bare Mo(110) versus amorphous TiO2 with 4.1 OH per nm², initial uptake of MoCl5 after the inhibitor butanal (100 Pa; a full layer wherever it stays), precursor at 10 Pa by transition-state theory on rev-vdW-DF2//r2SCAN+rVV10 (no better than guessing on published processes) (remark: this method missed its lab check on sticking probabilities; first steps on ideal surfaces, not a film's selectivity; one patch of a glass that a learned potential made; the limits are for a further step that takes 1 s or no time; this approach missed its lab check on selectivity; uptake on Mo(110) is rough; uptake on TiO2 is rough) → minimum log10 ratio of the uptake rate on Mo(110) to that on TiO2 at 400 °C -9.1, minimum log10 ratio of the uptake rate on Mo(110) to that on TiO2 at 550 °C -10.6, maximum log10 ratio of uptake rates, Mo(110) over TiO2, at 400 °C (upper bound) -4.2, maximum log10 ratio of uptake rates, Mo(110) over TiO2, at 550 °C (upper bound) -3.3